Computed values

Crystal, Space group, System, Theory, Remark, Result
zirconium titanium oxide (Zr3TiO8), C222, "(100) biaxial strain, ε∥ = -2.25%, ε⊥ = 0", DFT-PBEsol, -, E_strained − E_unstrained 17.90 meV per atom; average in-plane stress (σxx + σyy)/2 (tensile > 0) -9.427 GPa
barium lead zirconium oxide (BaPbZr2O6), Pmm2, uniaxially strained by +1% along [001], PET-OMat-S (machine-learned potential), -, E_strained − E_unstrained 0.773 meV per atom; σ_uniaxial (tensile > 0) 1.617 GPa
Sc2InN3, P-3m1, "+2% biaxial strain in the (10-10) plane, other dimensions held", PET-OMAD-S (machine-learned potential), -, E_strained − E_unstrained 12.67 meV per atom; average in-plane stress (σxx + σyy)/2 (tensile > 0) 8.363 GPa
GaAlNP, Pmm2, biaxially strained by +1% in the (001) plane, DFT (LDA), -, E_strained − E_unstrained 1.571 meV per atom; average in-plane stress (σxx + σyy)/2 (tensile > 0) 1.718 GPa
wurtzite aluminium nitride, P63mc, "(0001) biaxial strain, ε∥ = +1.5%, ε⊥ = 0", PBE+D3(BJ), -, E_strained − E_unstrained 7.233 meV per atom; average in-plane stress (σxx + σyy)/2 (tensile > 0) 7.207 GPa
GeSi4C4Sn, P3m1, biaxially strained by -2% in the (10-10) plane, MACE-MPA-0 (machine-learned potential), -, E_strained − E_unstrained 8.006 meV per atom; average in-plane stress (σxx + σyy)/2 (tensile > 0) -4.936 GPa
strontium iron tantalum oxide (Sr2FeTaO6), P4/mmm, sheared by +2.25% between the [100] and [001] axes, MACE-MPA-0 (machine-learned potential), -, E_strained − E_unstrained 1.489 meV per atom; tangential stress 1.625 GPa
chromium ruthenium iridium nitride (Cr6RuIrN2), P4/mmm, biaxially strained by +3% in the (001) plane, MACE-MPA-0 (machine-learned potential), -, E_strained − E_unstrained 24.34 meV per atom; average in-plane stress (σxx + σyy)/2 (tensile > 0) 10.64 GPa
A15 Ti3Au, -, "(001) biaxial strain, ε∥ = +1.6%, ε⊥ = 0", EAM (force field), -, E_strained − E_unstrained 7.122 meV per atom; average in-plane stress (σxx + σyy)/2 (tensile > 0) 3.729 GPa
cobalt nickel silicide (Co2NiSi6), I4/mmm, biaxially strained by +1.6% in the (110) plane, GFN1-xTB (tight binding), -, E_strained − E_unstrained 3.092 meV per atom; average in-plane stress (σxx + σyy)/2 (tensile > 0) 2.071 GPa
Sc8InGaAl2N12, P-1, biaxially strained by -4.5% in the (001) plane, PET-OMat-S (machine-learned potential), -, E_strained − E_unstrained 71.03 meV per atom; average in-plane stress (σxx + σyy)/2 (tensile > 0) -24.80 GPa
beta-germanium(IV) nitride, -, biaxially strained by -1.2% in the (0001) plane, PET-OMAD-S (machine-learned potential), -, E_strained − E_unstrained 4.517 meV per atom; average in-plane stress (σxx + σyy)/2 (tensile > 0) -4.919 GPa
barium zirconium titanium oxide (Ba2ZrTiO6), P4/mmm, biaxially strained by -1.2% in the (001) plane, DFT-PBEsol, -, E_strained − E_unstrained 4.857 meV per atom; average in-plane stress (σxx + σyy)/2 (tensile > 0) -4.623 GPa
LaScSi2O7, C2, "(001) biaxial strain, ε∥ = -3%, ε⊥ = 0", PET-MAD-S 1.6 (machine-learned potential), -, E_strained − E_unstrained 22.32 meV per atom; average in-plane stress (σxx + σyy)/2 (tensile > 0) -9.592 GPa
Co4Pt2TiNiAl8, Imm2, biaxially strained by +1% in the (001) plane, PET-MAD-S 1.6 (machine-learned potential), -, E_strained − E_unstrained 2.173 meV per atom; average in-plane stress (σxx + σyy)/2 (tensile > 0) 2.628 GPa
Nb2CuAl intermetallic, Pmmm, biaxially strained by +2% in the (001) plane, WC, doubtful, E_strained − E_unstrained 9.044 meV per atom